First-principles data

Task: estimate the MACE-MPA-0 (machine-learned potential) result for Sb2GaP3 in P-6m2.
Answer: volume 26 Å³/atom